Pd2AuSe3 [P-3m1], neutral Au vacancy, 36-atom cell, from the pure elements by PET-OMAD-S (machine-learned potential) → ΔE_f 0.29 eV
Al4CaMg8 [C2/m], neutral Mg vacancy (12-fold site), 26-atom host supercell, chemical potentials taken from the elemental phases by DFT-PBEsol → ΔE_f 0.88 eV
ordered Sn0.3Si0.7 [Imm2], neutral Sn vacancy (site 2 of 3), supercell of 30 atoms, under tin-rich conditions by DFT-HSE06 (remark: doubtful: it includes the strain energy of another functional's geometry) → ΔE_f 1.34 eV
N5Ti2VZr2 [I4mm], neutral N vacancy (next to 2 Ti and 4 Zr), 50-atom host supercell, chemical potentials taken from the elemental phases by DFT-PBEsol → ΔE_f 2.82 eV
In3Ga3P2As4 [P3m1], neutral In vacancy (next to 1 As and 3 P), 48-atom cell, from the pure elements by DFT (LDA) (remark: doubtful: it includes the strain energy of another functional's geometry) → ΔE_f 3.98 eV
IrNiSrZn [R3m], neutral Ni interstitial, 32-atom host supercell, chemical potentials taken from the elemental phases by MACE-MPA-0 (machine-learned potential) → ΔE_f 1.16 eV
AlGaSSe2 [Cc], neutral Al vacancy, 30-atom host supercell, chemical potentials taken from the elemental phases by DFT-r2SCAN → ΔE_f 4.95 eV
S6SeZn7 [R3m], neutral S vacancy (site 4 of 6), 42-atom host supercell, chemical potentials taken from the elemental phases by DFT-r2SCAN → ΔE_f 4.14 eV